Relaxed structures from a DFT study of Ta on Hf's site beside a vacancy of S in free-standing monolayer 1T-HfS2

They can include metastable forms and reference structures, such as a clean host or a free molecule. Learned potentials proposed many of the starting structures, and made any amorphous part.

A slab (Hf35S71Ta, charge -1, net moment 2 μB), relaxed in HSE06:
107
Lattice="21.8967 0 0 -10.9484 18.9631 0 0 0 19" pbc="T T F"
S 1.856 0.995 7.962
S 20.04 0.995 7.963
S 0 4.254 8.02
S 10.949 16.937 8.042
S 5.483 1.049 8.105
S 9.126 1.05 8.15
S 12.77 1.05 8.15
S 16.413 1.049 8.105
S 3.622 4.181 8.073
S 7.296 4.212 8.133
S 14.601 4.213 8.133
S 18.274 4.181 8.073
S -1.825 7.372 8.138
S 1.825 7.372 8.138
S 5.46 7.364 8.146
S 16.436 7.364 8.147
S 10.948 10.545 8.147
S 9.121 13.714 8.129
S 12.776 13.714 8.129
S -7.287 16.854 8.1
S 7.287 16.854 8.1
S 10.948 4.212 8.152
S 9.121 7.378 8.15
S 12.775 7.378 8.15
S -3.644 10.531 8.171
S 0 10.526 8.176
S 3.644 10.531 8.171
S 7.292 10.54 8.161
S 14.605 10.54 8.161
S -5.47 13.694 8.161
S -1.824 13.685 8.178
S 1.824 13.685 8.178
S 5.47 13.694 8.16
S -3.648 16.847 8.154
S 0 16.848 8.167
S 3.648 16.847 8.154
Ta 0 0.222 9.423
Hf -1.724 3.031 9.419
Hf 1.723 3.029 9.419
Hf 3.606 0.01 9.514
Hf 18.291 0.01 9.515
Hf 5.422 3.147 9.524
Hf 16.474 3.148 9.525
Hf 0 6.256 9.547
Hf 3.615 6.262 9.55
Hf -9.186 15.916 9.498
Hf 9.187 15.917 9.498
Hf 7.279 0.001 9.571
Hf 10.949 -0.001 9.591
Hf 14.618 0.001 9.571
Hf 9.109 3.157 9.579
Hf 12.788 3.157 9.579
Hf -3.616 6.262 9.55
Hf 7.281 6.312 9.566
Hf 10.948 6.322 9.579
Hf 14.616 6.312 9.567
Hf -5.471 9.474 9.591
Hf -1.822 9.452 9.606
Hf 1.823 9.452 9.606
Hf 5.47 9.473 9.591
Hf 9.12 9.495 9.579
Hf 12.777 9.495 9.579
Hf -3.66 12.636 9.611
Hf 0 12.63 9.614
Hf 3.66 12.636 9.61
Hf -7.321 12.683 9.588
Hf 7.321 12.683 9.588
Hf 10.948 12.688 9.55
Hf -5.504 15.811 9.588
Hf -1.834 15.801 9.599
Hf 1.835 15.801 9.599
Hf 5.505 15.811 9.588
S 3.561 2.106 10.936
S 18.335 2.107 10.936
S -1.789 5.137 10.941
S 1.789 5.136 10.941
S -9.219 18.046 10.91
S 9.219 18.046 10.91
S 7.264 2.111 10.991
S 10.948 2.112 11.012
S 14.632 2.111 10.991
S 5.45 5.238 10.985
S 16.446 5.238 10.986
S 9.114 5.266 11.007
S 12.782 5.266 11.007
S -3.646 8.378 11.01
S 0 8.377 11.012
S 3.646 8.378 11.009
S 7.3 8.418 11.013
S 10.948 8.432 11.011
S 14.597 8.418 11.013
S -5.489 11.585 11.024
S -1.829 11.572 11.038
S 1.829 11.572 11.038
S 5.489 11.585 11.023
S 9.139 11.61 11.007
S 12.757 11.61 11.007
S 0 14.749 11.033
S -7.345 14.795 10.988
S -3.665 14.755 11.027
S 3.665 14.755 11.027
S 7.345 14.795 10.987
S 10.948 14.821 10.965
S -5.513 17.932 10.986
S -1.836 17.917 11.018
S 1.836 17.917 11.018
S 5.513 17.932 10.986

A slab (Hf35S71Ta, charge -1, net moment 2 μB), relaxed in HSE06:
107
Lattice="21.8967 0 0 -10.9484 18.9631 0 0 0 19" pbc="T T F"
S 10.948 16.627 7.917
S 3.81 4.282 7.975
S 18.086 4.282 7.979
S -0.001 4.153 8.091
S -1.85 7.386 8.117
S 1.849 7.387 8.115
S 0 10.546 8.149
S 9.121 13.645 8.135
S 12.776 13.644 8.135
S -7.301 16.855 8.128
S 7.301 16.857 8.13
S 1.663 1.031 8.202
S 5.463 1.042 8.173
S 9.124 1.046 8.211
S 12.774 1.047 8.213
S 16.434 1.043 8.177
S 20.233 1.031 8.205
S 7.329 4.216 8.185
S 10.949 4.21 8.193
S 14.568 4.216 8.189
S 5.507 7.383 8.162
S 9.133 7.364 8.2
S 12.765 7.363 8.201
S 16.39 7.383 8.166
S -3.663 10.544 8.172
S 3.663 10.544 8.17
S 7.308 10.522 8.173
S 10.949 10.507 8.181
S 14.589 10.522 8.174
S -5.482 13.701 8.182
S -1.829 13.701 8.19
S 1.829 13.701 8.19
S 5.482 13.702 8.182
S -3.659 16.849 8.188
S 3.659 16.849 8.19
S 0 16.85 8.206
Hf 2.084 3.28 9.239
Hf 19.813 3.28 9.241
Ta 10.949 18.499 9.354
Hf 0 6.315 9.494
Hf 5.562 3.123 9.601
Hf 9.147 3.148 9.635
Hf 12.749 3.148 9.637
Hf 16.335 3.123 9.605
Hf 7.32 6.323 9.637
Hf 14.577 6.323 9.64
Hf 3.704 6.402 9.585
Hf 18.192 6.402 9.589
Hf -1.826 9.492 9.571
Hf 1.826 9.492 9.569
Hf 5.511 9.523 9.607
Hf 9.134 9.488 9.627
Hf 12.762 9.488 9.628
Hf 16.386 9.523 9.61
Hf -3.669 12.655 9.617
Hf 0 12.654 9.616
Hf 3.669 12.655 9.616
Hf 7.339 12.686 9.611
Hf 10.948 12.659 9.584
Hf 14.558 12.686 9.611
Hf -5.529 15.812 9.625
Hf -1.841 15.806 9.637
Hf 1.841 15.806 9.638
Hf 5.529 15.812 9.626
Hf 9.18 15.821 9.557
Hf 12.717 15.821 9.556
Hf -7.43 18.924 9.572
Hf -3.693 18.939 9.609
Hf 0 18.946 9.638
Hf 3.694 18.939 9.612
Hf 7.43 18.925 9.576
Hf 10.948 6.324 9.651
S 3.55 2.169 10.911
S 18.348 2.17 10.914
S -1.821 5.156 10.871
S 1.822 5.155 10.869
S 5.456 5.256 11.018
S 16.441 5.256 11.022
S -3.633 8.416 11.039
S 0.001 8.37 10.977
S 3.634 8.415 11.037
S -5.476 11.585 11.049
S -1.824 11.567 11.031
S 1.824 11.567 11.031
S 5.476 11.584 11.048
S 9.131 11.591 11.047
S 12.765 11.592 11.048
S 10.949 14.732 11.03
S -7.322 14.754 11.046
S 7.323 14.753 11.046
S -9.221 17.91 11.013
S -5.541 17.928 11.031
S 5.541 17.928 11.035
S 9.223 17.91 11.015
S 7.28 2.094 11.077
S 10.948 2.091 11.083
S 14.616 2.094 11.08
S 9.118 5.254 11.079
S 12.777 5.254 11.081
S 7.294 8.428 11.058
S 10.948 8.426 11.083
S 14.602 8.428 11.06
S -3.67 14.75 11.053
S 0 14.74 11.063
S 3.67 14.749 11.054
S -1.846 17.907 11.063
S 1.845 17.907 11.065

A slab (Hf35S71Ta, charge -2, net moment 1 μB), relaxed in HSE06:
107
Lattice="21.8967 0 0 -10.9484 18.9631 0 0 0 19" pbc="T T F"
S 10.945 16.652 7.89
S 3.8 4.273 8.002
S 18.092 4.273 8.001
S -0.002 4.157 8.107
S -1.852 7.391 8.129
S 1.847 7.391 8.131
S 5.449 1.033 8.216
S 9.117 1.037 8.248
S 12.774 1.037 8.248
S 16.442 1.035 8.214
S 7.322 4.206 8.203
S 10.946 4.201 8.212
S 14.569 4.206 8.202
S 5.5 7.386 8.17
S 9.129 7.361 8.203
S 12.763 7.361 8.202
S 16.391 7.387 8.171
S 7.303 10.532 8.19
S 10.946 10.502 8.178
S 14.589 10.533 8.191
S -3.665 10.555 8.195
S -0.002 10.554 8.173
S 3.661 10.554 8.194
S -5.488 13.711 8.222
S -1.834 13.705 8.23
S 1.828 13.705 8.229
S 5.484 13.711 8.22
S 9.121 13.658 8.152
S 12.772 13.659 8.153
S -3.67 16.844 8.241
S -0.003 16.845 8.25
S 3.664 16.844 8.239
S -7.303 16.856 8.181
S 7.3 16.858 8.18
S 1.633 1.017 8.272
S 20.261 1.015 8.275
Hf 2.074 3.273 9.275
Hf 19.817 3.272 9.273
Ta 10.949 18.441 9.421
Hf -0.002 6.311 9.511
Hf 5.553 3.113 9.628
Hf 16.338 3.113 9.627
Hf 7.315 6.323 9.647
Hf 14.576 6.323 9.647
Hf 3.704 6.4 9.602
Hf 18.189 6.4 9.602
Hf -1.829 9.488 9.589
Hf 1.826 9.488 9.589
Hf 5.511 9.524 9.622
Hf 9.133 9.493 9.625
Hf 12.759 9.492 9.625
Hf 16.381 9.523 9.621
Hf 7.353 12.706 9.638
Hf 10.947 12.675 9.588
Hf 14.54 12.705 9.641
Hf 9.239 15.848 9.599
Hf 12.653 15.851 9.6
Hf -7.489 18.905 9.633
Hf -3.718 18.933 9.649
Hf 3.713 18.933 9.648
Hf 7.479 18.908 9.632
Hf 9.142 3.148 9.656
Hf 12.749 3.148 9.656
Hf 10.945 6.325 9.656
Hf -3.68 12.66 9.657
Hf -0.002 12.654 9.654
Hf 3.676 12.661 9.655
Hf -5.571 15.819 9.683
Hf -1.855 15.807 9.686
Hf 1.85 15.807 9.685
Hf 5.566 15.819 9.681
Hf -0.003 18.941 9.673
S 3.549 2.179 10.95
S 18.342 2.18 10.949
S -1.819 5.156 10.894
S 1.814 5.157 10.896
S 5.454 5.256 11.035
S 16.439 5.256 11.034
S -0.002 8.37 10.996
S 7.279 2.098 11.105
S 10.946 2.096 11.11
S 14.613 2.098 11.104
S 9.117 5.254 11.095
S 12.775 5.253 11.093
S -3.639 8.412 11.056
S 3.634 8.412 11.056
S 7.297 8.425 11.069
S 10.946 8.422 11.083
S 14.596 8.424 11.069
S -5.486 11.576 11.074
S -1.827 11.56 11.062
S 1.823 11.561 11.061
S 5.481 11.577 11.074
S 9.132 11.579 11.058
S 12.76 11.578 11.059
S -7.343 14.747 11.097
S -3.674 14.743 11.1
S -0.002 14.736 11.101
S 3.67 14.744 11.098
S 7.337 14.747 11.095
S 10.946 14.685 11.075
S -9.224 17.904 11.11
S -5.548 17.926 11.088
S -1.849 17.91 11.106
S 1.844 17.91 11.105
S 5.542 17.926 11.087
S 9.218 17.903 11.104

A slab (Hf35S71Ta, charge +2, net moment 1 μB), relaxed in rev-vdW-DF2:
107
Lattice="21.7761 0 0 -10.888 18.8586 0 0 0 19" pbc="T T F"
S 3.796 4.276 7.922
S 17.98 4.277 7.922
S 10.889 16.592 7.889
S 0 4.129 8.006
S -1.852 7.347 8.044
S 1.853 7.347 8.044
S 1.669 1.029 8.091
S 20.108 1.029 8.091
S 5.449 1.058 8.07
S 9.077 1.061 8.13
S 12.7 1.061 8.13
S 16.328 1.058 8.07
S 7.289 4.207 8.141
S 14.487 4.208 8.141
S 5.49 7.348 8.127
S 16.286 7.348 8.127
S -3.659 10.478 8.108
S 0 10.49 8.066
S 3.659 10.478 8.108
S -5.466 13.604 8.119
S -1.82 13.627 8.098
S 1.82 13.627 8.098
S 5.466 13.604 8.12
S 9.09 13.589 8.145
S 12.687 13.59 8.145
S -7.279 16.723 8.079
S 7.28 16.723 8.079
S -3.63 16.766 8.087
S 0 16.77 8.108
S 3.63 16.766 8.087
S 10.888 4.206 8.164
S 9.09 7.336 8.194
S 12.687 7.336 8.193
S 7.288 10.468 8.154
S 10.888 10.465 8.197
S 14.489 10.469 8.154
Hf 2.064 3.296 9.183
Hf 19.713 3.296 9.183
Ta 10.889 18.451 9.173
Hf 0 6.307 9.413
Hf -1.806 9.453 9.503
Hf 1.806 9.452 9.502
Hf -3.617 12.583 9.549
Hf 0 12.588 9.541
Hf 3.617 12.583 9.549
Hf -5.419 15.718 9.525
Hf 5.419 15.718 9.526
Hf -7.265 18.848 9.453
Hf -3.628 18.841 9.542
Hf 3.628 18.841 9.542
Hf 7.266 18.848 9.452
Hf 5.538 3.123 9.571
Hf 9.099 3.13 9.601
Hf 12.677 3.131 9.601
Hf 16.238 3.123 9.571
Hf 7.281 6.286 9.632
Hf 14.496 6.287 9.632
Hf -3.677 6.374 9.55
Hf 3.677 6.374 9.551
Hf 5.458 9.448 9.588
Hf 16.318 9.449 9.588
Hf -7.237 12.537 9.597
Hf 7.237 12.536 9.597
Hf -8.998 15.602 9.598
Hf 8.999 15.601 9.598
Hf -1.809 15.718 9.559
Hf 1.808 15.718 9.559
Hf 0 18.844 9.568
Hf 10.888 6.283 9.658
Hf 9.082 9.415 9.657
Hf 12.695 9.415 9.657
Hf 10.889 12.533 9.657
S 3.513 2.135 10.847
S 18.264 2.135 10.847
S -1.802 5.134 10.829
S 1.803 5.134 10.829
S -9.231 17.873 10.844
S 9.231 17.873 10.844
S 0 8.326 10.927
S 7.237 2.068 11.035
S 14.54 2.068 11.035
S 5.409 5.221 11.005
S 16.367 5.221 11.005
S -3.6 8.381 11.006
S 3.601 8.381 11.006
S -5.425 11.533 11.038
S -1.805 11.509 10.984
S 1.806 11.509 10.984
S 5.425 11.533 11.038
S -7.247 14.687 11.048
S -3.64 14.674 10.998
S 0 14.662 11.004
S 3.64 14.674 10.998
S 7.248 14.687 11.048
S 10.888 14.693 11.02
S -5.512 17.828 10.961
S -1.834 17.804 11.01
S 1.834 17.804 11.01
S 5.513 17.828 10.961
S 10.888 2.072 11.051
S 9.064 5.214 11.078
S 12.713 5.214 11.078
S 7.235 8.383 11.071
S 10.888 8.377 11.111
S 14.542 8.383 11.071
S 9.055 11.533 11.082
S 12.721 11.533 11.082

A slab (Hf35S71Ta, charge +1, net moment 2 μB), relaxed in rev-vdW-DF2:
107
Lattice="21.7761 0 0 -10.888 18.8586 0 0 0 19" pbc="T T F"
S 3.788 4.269 7.935
S 17.985 4.27 7.934
S 10.889 16.59 7.906
S 0 4.134 8.016
S 1.667 1.03 8.107
S 5.441 1.048 8.091
S 16.333 1.048 8.091
S 20.109 1.03 8.107
S 9.073 1.052 8.141
S 12.701 1.053 8.142
S 7.283 4.2 8.141
S 14.491 4.2 8.142
S -1.85 7.348 8.058
S 1.849 7.349 8.059
S 5.485 7.346 8.128
S 16.289 7.345 8.128
S -3.655 10.481 8.116
S 0 10.491 8.086
S 3.654 10.481 8.117
S 7.281 10.469 8.146
S 14.494 10.468 8.144
S -5.464 13.61 8.129
S -1.82 13.628 8.119
S 1.819 13.628 8.119
S 5.462 13.61 8.131
S 9.083 13.587 8.136
S 12.691 13.587 8.136
S -7.281 16.729 8.08
S 7.279 16.728 8.078
S -3.636 16.76 8.108
S -0.001 16.764 8.126
S 3.634 16.76 8.109
S 10.888 4.198 8.159
S 9.086 7.33 8.18
S 12.689 7.33 8.18
S 10.887 10.464 8.174
Hf 2.06 3.289 9.205
Hf 19.714 3.289 9.202
Ta 10.887 18.456 9.203
Hf -0.002 6.301 9.435
Hf -1.81 9.452 9.521
Hf 1.808 9.452 9.522
Hf -5.444 15.721 9.549
Hf 5.443 15.723 9.55
Hf -7.299 18.834 9.488
Hf 7.298 18.834 9.485
Hf 5.529 3.116 9.576
Hf 9.097 3.126 9.599
Hf 12.679 3.126 9.6
Hf 16.245 3.116 9.577
Hf 7.277 6.287 9.624
Hf 10.888 6.286 9.644
Hf 14.498 6.287 9.625
Hf -3.679 6.376 9.557
Hf 3.677 6.376 9.558
Hf 9.079 9.421 9.636
Hf 12.696 9.42 9.636
Hf 5.464 9.458 9.589
Hf 16.311 9.457 9.588
Hf 10.887 12.545 9.63
Hf -7.25 12.554 9.596
Hf -3.625 12.585 9.567
Hf -0.001 12.59 9.564
Hf 3.624 12.586 9.569
Hf 7.249 12.556 9.598
Hf 9.024 15.619 9.596
Hf 12.75 15.617 9.596
Hf -1.816 15.719 9.582
Hf 1.815 15.719 9.583
Hf -3.643 18.838 9.552
Hf 0 18.838 9.583
Hf 3.644 18.838 9.554
S -1.804 5.137 10.845
S 1.803 5.138 10.846
S 3.514 2.139 10.872
S 18.262 2.139 10.87
S -0.001 8.328 10.946
S -9.225 17.858 10.879
S 9.224 17.86 10.88
S 7.236 2.074 11.043
S 14.538 2.074 11.045
S 5.414 5.224 11.007
S 16.361 5.224 11.008
S -3.606 8.379 11.018
S 3.604 8.379 11.019
S -5.432 11.531 11.041
S -1.81 11.509 11.001
S 1.808 11.509 11.002
S 5.43 11.531 11.043
S -3.648 14.675 11.019
S -0.001 14.663 11.025
S 3.646 14.675 11.02
S 10.887 14.676 11.04
S -5.512 17.828 10.984
S -1.837 17.808 11.026
S 1.834 17.808 11.027
S 5.511 17.829 10.983
S 10.887 2.077 11.057
S 9.065 5.218 11.069
S 12.709 5.218 11.07
S 7.241 8.383 11.065
S 10.887 8.378 11.094
S 14.533 8.384 11.065
S 9.063 11.528 11.068
S 12.712 11.529 11.067
S -7.258 14.678 11.054
S 7.257 14.679 11.055

A slab (Hf35S71Ta, net moment 3 μB), relaxed in rev-vdW-DF2:
107
Lattice="21.7761 0 0 -10.888 18.8586 0 0 0 19" pbc="T T F"
S 3.783 4.263 7.948
S 17.994 4.263 7.948
S 10.888 16.577 7.922
S 0 4.13 8.041
S 1.664 1.028 8.121
S 5.436 1.045 8.099
S 9.072 1.047 8.143
S 12.704 1.047 8.143
S 16.34 1.045 8.099
S 20.112 1.028 8.122
S 7.279 4.194 8.143
S 14.497 4.194 8.142
S -1.845 7.344 8.071
S 1.845 7.345 8.071
S 5.481 7.34 8.126
S 16.296 7.34 8.126
S -3.65 10.48 8.121
S 0 10.486 8.099
S 3.65 10.48 8.122
S 7.277 10.464 8.137
S 14.499 10.464 8.137
S -5.46 13.612 8.125
S -1.82 13.623 8.124
S 1.82 13.623 8.124
S 5.46 13.612 8.125
S 9.082 13.58 8.107
S 12.694 13.58 8.107
S -7.276 16.734 8.077
S 7.276 16.734 8.077
S -3.638 16.755 8.116
S 0 16.759 8.131
S 3.638 16.755 8.116
S 10.888 4.192 8.156
S 9.084 7.325 8.168
S 12.692 7.325 8.168
S 10.888 10.457 8.155
Hf 2.06 3.28 9.223
Hf 19.716 3.279 9.224
Ta 10.889 18.448 9.25
Hf 0 6.296 9.46
Hf -1.813 9.45 9.537
Hf 1.813 9.45 9.538
Hf -7.318 18.823 9.5
Hf 7.318 18.822 9.5
Hf 5.528 3.112 9.584
Hf 9.096 3.126 9.596
Hf 12.68 3.126 9.595
Hf 16.248 3.112 9.583
Hf 7.278 6.293 9.62
Hf 10.888 6.294 9.635
Hf 14.499 6.293 9.619
Hf -3.681 6.381 9.567
Hf 3.682 6.381 9.567
Hf 9.081 9.434 9.618
Hf 12.695 9.434 9.618
Hf 5.474 9.471 9.588
Hf 16.302 9.471 9.587
Hf -3.639 12.584 9.576
Hf 0 12.588 9.572
Hf 3.639 12.584 9.577
Hf 7.27 12.576 9.59
Hf 10.888 12.558 9.603
Hf 14.506 12.576 9.59
Hf 9.05 15.635 9.573
Hf 12.725 15.635 9.573
Hf -5.462 15.715 9.563
Hf -1.823 15.714 9.585
Hf 1.823 15.714 9.585
Hf 5.462 15.715 9.563
Hf -3.654 18.831 9.556
Hf 0 18.833 9.584
Hf 3.654 18.831 9.556
S 3.518 2.136 10.887
S 18.257 2.136 10.888
S -1.807 5.135 10.865
S 1.807 5.135 10.864
S -9.214 17.848 10.918
S 9.214 17.848 10.917
S 7.241 2.072 11.047
S 14.536 2.072 11.046
S 5.419 5.224 11.014
S 16.357 5.224 11.013
S 0 8.331 10.962
S -3.607 8.382 11.024
S 3.607 8.381 11.025
S -5.436 11.529 11.047
S -1.81 11.511 11.012
S 1.81 11.511 11.013
S 5.436 11.529 11.048
S -7.263 14.678 11.047
S -3.646 14.674 11.027
S 0 14.663 11.028
S 3.646 14.675 11.027
S 7.262 14.678 11.047
S 10.888 14.67 11.033
S -5.51 17.826 10.995
S -1.835 17.807 11.03
S 1.835 17.807 11.03
S 5.51 17.826 10.995
S 10.888 2.076 11.054
S 9.068 5.217 11.065
S 12.709 5.217 11.065
S 7.247 8.385 11.059
S 10.888 8.38 11.078
S 14.529 8.385 11.058
S 9.068 11.529 11.061
S 12.708 11.529 11.061

A slab (Hf35S71Ta, charge -1), relaxed in r2SCAN+rVV10:
107
Lattice="21.7999 0 0 -10.8999 18.8793 0 0 0 19" pbc="T T F"
S 10.915 16.618 7.916
S 3.776 4.263 7.971
S 18.018 4.265 7.978
S 5.436 1.038 8.14
S 16.361 1.036 8.138
S -0.005 4.147 8.06
S -1.848 7.358 8.113
S 1.841 7.359 8.107
S -0.002 10.504 8.147
S 9.086 13.596 8.141
S -7.287 16.756 8.114
S 7.277 16.755 8.104
S 1.646 1.026 8.162
S 9.079 1.038 8.188
S 12.718 1.04 8.192
S 20.142 1.037 8.173
S 7.288 4.194 8.169
S 10.899 4.188 8.186
S 14.508 4.194 8.176
S 9.091 7.329 8.195
S 12.708 7.33 8.201
S 5.483 7.353 8.156
S 16.312 7.351 8.167
S -3.654 10.496 8.17
S 3.649 10.499 8.16
S 7.28 10.481 8.166
S 10.899 10.466 8.178
S 14.519 10.479 8.173
S -5.469 13.63 8.177
S -1.825 13.641 8.181
S 1.822 13.643 8.177
S 5.466 13.636 8.178
S 12.708 13.592 8.157
S -3.649 16.772 8.168
S -0.001 16.774 8.183
S 3.648 16.774 8.172
Hf 2.052 3.274 9.236
Hf 19.734 3.27 9.248
Ta 10.867 18.452 9.275
Hf -0.003 6.297 9.486
Hf -7.367 18.846 9.539
Hf 5.522 3.105 9.588
Hf 9.099 3.119 9.616
Hf 12.698 3.117 9.619
Hf 16.276 3.091 9.592
Hf 7.279 6.295 9.629
Hf 10.897 6.293 9.645
Hf 14.515 6.286 9.64
Hf 3.682 6.38 9.576
Hf 18.113 6.371 9.59
Hf 9.085 9.447 9.629
Hf 12.702 9.443 9.637
Hf -1.816 9.463 9.571
Hf 1.819 9.464 9.569
Hf 5.48 9.488 9.608
Hf 16.317 9.474 9.619
Hf -3.644 12.609 9.618
Hf 0.005 12.611 9.616
Hf 3.65 12.613 9.616
Hf 7.284 12.614 9.618
Hf 10.887 12.585 9.613
Hf 14.516 12.597 9.623
Hf -5.503 15.745 9.598
Hf -1.832 15.74 9.631
Hf 1.84 15.74 9.632
Hf 9.093 15.683 9.592
Hf 12.688 15.657 9.607
Hf 5.506 15.75 9.612
Hf 0.007 18.849 9.621
Hf 7.386 18.827 9.552
Hf -3.672 18.851 9.59
Hf 3.686 18.85 9.594
S 3.514 2.144 10.899
S 18.276 2.145 10.911
S -1.809 5.143 10.874
S 1.806 5.138 10.867
S -9.229 17.847 10.924
S 5.423 5.231 11.011
S 16.37 5.227 11.02
S 0 8.337 10.98
S -3.618 8.381 11.042
S 3.614 8.381 11.036
S -1.815 11.522 11.036
S 1.811 11.522 11.033
S -5.531 17.848 11.018
S 5.52 17.845 11.024
S 9.211 17.849 10.974
S 7.237 2.082 11.061
S 10.895 2.082 11.073
S 14.556 2.08 11.067
S 9.073 5.224 11.066
S 12.716 5.223 11.071
S 7.255 8.389 11.063
S 10.894 8.384 11.084
S 14.537 8.388 11.07
S -5.451 11.539 11.06
S 5.445 11.54 11.06
S 9.078 11.534 11.061
S 12.711 11.534 11.063
S -7.296 14.688 11.075
S -3.663 14.691 11.055
S -0.003 14.68 11.058
S 3.656 14.689 11.062
S 7.289 14.688 11.076
S 10.89 14.654 11.071
S -1.845 17.83 11.055
S 1.839 17.829 11.061

A slab (Hf35S71Ta, charge -1), relaxed in rev-vdW-DF2:
107
Lattice="21.7761 0 0 -10.888 18.8586 0 0 0 19" pbc="T T F"
S 3.781 4.266 7.95
S 17.995 4.267 7.95
S 10.893 16.592 7.9
S 0 4.143 8.031
S 1.659 1.029 8.128
S 5.437 1.038 8.106
S 16.339 1.039 8.105
S 20.118 1.029 8.128
S 7.282 4.194 8.148
S 14.494 4.196 8.148
S 5.482 7.346 8.142
S 16.293 7.346 8.144
S -1.847 7.354 8.087
S 1.846 7.353 8.086
S -3.651 10.486 8.144
S -0.001 10.493 8.122
S 3.65 10.485 8.14
S 9.081 13.58 8.134
S 12.698 13.579 8.137
S -7.273 16.73 8.081
S 7.273 16.732 8.078
S -3.642 16.754 8.137
S -0.001 16.757 8.15
S 3.641 16.755 8.134
S 9.071 1.042 8.16
S 12.703 1.042 8.159
S 10.888 4.189 8.16
S 9.084 7.325 8.182
S 12.693 7.326 8.183
S 7.277 10.47 8.15
S 10.889 10.46 8.168
S 14.5 10.47 8.152
S -5.462 13.613 8.157
S -1.822 13.627 8.153
S 1.82 13.627 8.151
S 5.462 13.614 8.153
Hf 2.06 3.279 9.229
Hf 19.715 3.278 9.229
Ta 10.886 18.441 9.237
Hf 0 6.299 9.468
Hf -7.337 18.822 9.516
Hf 7.338 18.82 9.516
Hf 5.524 3.101 9.582
Hf 9.095 3.116 9.606
Hf 12.681 3.115 9.605
Hf 16.251 3.1 9.582
Hf 7.277 6.285 9.63
Hf 10.888 6.286 9.643
Hf 14.499 6.283 9.631
Hf -3.682 6.374 9.578
Hf 3.682 6.375 9.577
Hf 9.082 9.429 9.635
Hf 12.694 9.428 9.636
Hf -1.814 9.456 9.56
Hf 1.816 9.457 9.558
Hf 5.474 9.469 9.608
Hf 16.303 9.467 9.611
Hf -3.636 12.596 9.608
Hf 0.001 12.599 9.605
Hf 3.637 12.596 9.603
Hf 7.266 12.577 9.615
Hf 10.887 12.562 9.624
Hf 14.511 12.575 9.618
Hf 9.063 15.634 9.594
Hf 12.714 15.63 9.597
Hf -5.48 15.726 9.585
Hf -1.828 15.723 9.616
Hf 1.828 15.722 9.614
Hf 5.481 15.726 9.582
Hf -3.661 18.832 9.575
Hf 0 18.828 9.603
Hf 3.662 18.831 9.572
S 3.514 2.137 10.9
S 18.262 2.136 10.899
S -1.804 5.136 10.87
S 1.805 5.136 10.87
S -9.219 17.84 10.918
S 9.217 17.842 10.923
S 5.421 5.221 11.02
S 16.355 5.221 11.021
S 0.001 8.326 10.983
S -3.61 8.373 11.049
S 3.611 8.374 11.047
S -1.809 11.51 11.039
S 1.811 11.511 11.037
S -5.518 17.829 11.014
S 5.517 17.828 11.011
S 7.234 2.074 11.066
S 10.888 2.076 11.074
S 14.541 2.074 11.065
S 9.068 5.214 11.075
S 12.707 5.214 11.075
S 7.248 8.379 11.077
S 10.888 8.373 11.1
S 14.528 8.379 11.079
S -5.437 11.528 11.07
S 5.438 11.53 11.066
S 9.07 11.523 11.076
S 12.705 11.522 11.077
S -7.277 14.673 11.086
S -3.654 14.676 11.062
S 0.001 14.665 11.06
S 3.655 14.676 11.058
S 7.278 14.674 11.081
S 10.888 14.651 11.073
S -1.839 17.809 11.056
S 1.839 17.809 11.055
